HfZrO4 in Pc, Si on Hf's site, net spin 0 μB at charge 0 and 1 μB at charge -1, in a metastable form at charge -1
functional: DD-r²SCAN
remark: it has rearranged away from the named sites
(0/-) CTL above the VBM: 5.65 eV
(0/-) CTL below the CBM: 0.68 eV

MgZn7Se8 in F-43m, interstitial Au, an ordered alloy
functional: r²SCAN with HSE06 band edges
remark: a lower state may be missing; spin-orbit coupling matters here, and is left out; less sure for a partly filled d or f shell; a charge may not be stable; the host's gap may be too narrow
(+/0) CTL above the VBM: 2.37 eV
(+/0) CTL below the CBM: 0.12 eV
(0/-) CTL above the VBM: 2.41 eV
(0/-) CTL below the CBM: 0.09 eV

Mn_Se in free-standing monolayer 2H-WSe2
functional: HSE06
remark: a charge is only barely stable; such values missed their lab check
(+/0) CTL above the VBM: 0.11 eV
(+/0) CTL below the CBM: 1.96 eV
defect level ε(+1/0) with respect to the vacuum level: -5.36 eV

substitutional Y on the W site with an adjacent H adatom in freestanding single-layer 2H-WS2
functional: dielectric-dependent range-separated hybrid r²SCAN
remark: the same atoms are lower as another defect; such values missed their lab check
(-/2-) CTL above the VBM: 2.38 eV
(-/2-) CTL below the CBM: 0.55 eV
defect level ε(-1/-2) with respect to the vacuum level: -4.05 eV

AlN (aluminum nitride), Mg atom occupying an Al lattice site adjacent to a Zn atom occupying an Al lattice site, global-minimum configuration found for each charge state
functional: r2SCAN
remark: not checked against measurements
(0/-) CTL above the VBM: 0.35 eV
rate of change with pressure of E_T − E_V for the (0/-1) level: 1 meV/GPa
pressure coefficient of the depth of the (0/-1) charge transition level below the conduction band edge: 41 meV/GPa

alpha-alumina, Ta interstitial, total magnetization (μB): 2 for q = -1, 1 for q = -2, metastable minimum for q = -1
functional: r2SCAN
remark: one charge is never the lowest (negative U); this method missed its lab check
(-/2-) CTL above the VBM: 5.27 eV
(-/2-) CTL below the CBM: 1.88 eV

CdTe (cadmium telluride), Ni atom occupying a Cd lattice site, μ_tot(q = 0) = 2 μB, μ_tot(q = -1) = 1 μB
functional: HSE06
(0/-) CTL above the VBM: 1.11 eV
(0/-) CTL below the CBM: 0.40 eV
experiment: CdTe (F-43m): defect level below the conduction band 0.92 eV (for Ni, deep acceptor, Cd site)

4H-silicon carbide in P63mc, vanadium atom occupying a Si lattice site adjacent to the H interstitial, global-minimum configuration found for each charge state
functional: DD-r²SCAN
remark: not checked against measurements
(+/0) CTL above the VBM: 1.35 eV
rate of change with pressure of E_T − E_V for the (+1/0) level: 5 meV/GPa
pressure coefficient of the depth of the (+1/0) charge transition level below the conduction band edge: -2 meV/GPa

alpha-quartz germanium dioxide, Ge vacancy, μ_tot(q = -3) = 1 μB, μ_tot(q = -4) = 0 μB
functional: DD-r²SCAN
remark: one charge is never the lowest (negative U); an unsure charge correction
(3-/4-) CTL above the VBM: 5.72 eV
(3-/4-) CTL below the CBM: 2.10 eV

baddeleyite-type hafnium oxide, Sr atom occupying a Hf lattice site adjacent to a Ta atom occupying a Hf lattice site, global-minimum configuration found for each charge state
functional: HSE06
remark: not checked against measurements
(-/2-) CTL above the VBM: 5.01 eV
rate of change with pressure of E_T − E_V for the (-1/-2) level: 13 meV/GPa
pressure coefficient of the depth of the (-1/-2) charge transition level below the conduction band edge: -13 meV/GPa

rhombohedral lanthanum aluminate in R-3c, Ga atom occupying a La lattice site
functional: DD-RSH-CAM
remark: r2SCAN misplaces the host's 4f levels; the carriers may be the host's own; a charge may not be stable; the host's gap may be too wide
(2+/0) CTL above the VBM: 1.26 eV
(2+/0) CTL below the CBM: 5.16 eV

Si (silicon), Pt on a lattice site adjacent to the O interstitial, μ_tot(q = +1) = 1 μB, μ_tot(q = 0) = 0 μB
functional: HISS
remark: this method missed its lab check
(+/0) CTL above the VBM: 0.19 eV
(+/0) CTL below the CBM: 1.24 eV

GaAl3P4 in P-43m, Nb on Ga's site, an ordered alloy
functional: r²SCAN with HSE06 band edges
remark: less sure for a partly filled d or f shell
(2+/+) CTL above the VBM: 0.42 eV
(2+/+) CTL below the CBM: 1.89 eV
(+/0) CTL above the VBM: 0.99 eV
(+/0) CTL below the CBM: 1.32 eV

an adatom of Ta on free-standing monolayer 2H-MoS2
functional: r²SCAN+rVV10 + spin-orbit coupling
remark: the same atoms are lower as another defect; such values missed their lab check
(+/0) CTL above the VBM: 0.83 eV
(+/0) CTL below the CBM: 0.90 eV
defect level ε(+1/0) with respect to the vacuum level: -5.29 eV

rhombohedral bismuth telluride in R-3m, Ge atom occupying a Te lattice site, Wyckoff position 6c, coordinated by 3 Bi and 2 Te at 3.36 Å on average
functional: DD-RSH-CAM
remark: spin-orbit coupling matters here, and is left out; may be too deep; a charge may not be stable; a less sure level; this method missed its lab check
(4+/-) CTL above the VBM: 0.19 eV
(4+/-) CTL below the CBM: 0.51 eV

cubic diamond (carbon), Ag on a lattice site, μ_tot(q = +1) = 2 μB, μ_tot(q = 0) = 3 μB
functional: HISS
remark: the spin is unsure; this method missed its lab check
(+/0) CTL above the VBM: 1.66 eV
(+/0) CTL below the CBM: 4.36 eV

corundum-type gallium oxide, K atom occupying a Ga lattice site
functional: DD-RSH-CAM
remark: the host's gap may be too wide
(+/0) CTL above the VBM: 2.14 eV
(+/0) CTL below the CBM: 3.76 eV
(0/-) CTL above the VBM: 2.49 eV
(0/-) CTL below the CBM: 3.41 eV
(-/2-) CTL above the VBM: 2.89 eV
(-/2-) CTL below the CBM: 3.01 eV

ZnTe in F-43m, K on Zn's site
functional: HSE06
remark: spin-orbit coupling matters here, and is left out; a charge may not be stable; not checked against measurements
(0/-) CTL above the VBM: 0.45 eV
(0/-) CTL below the CBM: 1.87 eV

luzonite Ga3AlAs4 in P-43m, interstitial Cl, an ordered alloy
functional: r²SCAN with HSE06 band edges
remark: a lower state may be missing
(+/-) CTL above the VBM: 0.97 eV
(+/-) CTL below the CBM: 0.70 eV

Ge4SeS3 in P-1, B interstitial, alloy with ordered site occupancies
functional: G0W0 from r²SCAN + r²SCAN+rVV10 relaxation energies
remark: a lower state may be missing; a charge may not be stable; not converged with the cell's size; not checked against measurements
(3+/2+) CTL above the VBM: 0.43 eV
(2+/+) CTL above the VBM: 0.37 eV

Al7BN8 in Cm, Fe on Al's site, an ordered alloy, on the 4b site with 4 N neighbours at a mean 1.90 Å
functional: r²SCAN with HSE06 band edges
remark: less sure for a partly filled d or f shell; an unsure finite-size correction; the host's gap may be too narrow; this method missed its lab check
(3+/2+) CTL above the VBM: 0.52 eV
(3+/2+) CTL below the CBM: 4.56 eV

Ga3AlP4 in P-43m, Si atom occupying an Al lattice site, alloy with ordered site occupancies
functional: r²SCAN with HSE06 band edges + a hydrogenic model with r²SCAN's band mass
remark: this method missed its lab check
(+/0) CTL above the VBM: 2.25 eV
(+/0) CTL below the CBM: 0.04 eV

Al on Ge's site in free-standing monolayer GeSe (puckered)
functional: rev-vdW-DF2
remark: such values missed their lab check
(+/0) CTL above the VBM: 0.52 eV
(+/0) CTL below the CBM: 0.67 eV
defect level ε(+1/0) with respect to the vacuum level: -4.19 eV
(0/-) CTL above the VBM: 0.84 eV
(0/-) CTL below the CBM: 0.35 eV
defect level ε(0/-1) with respect to the vacuum level: -3.87 eV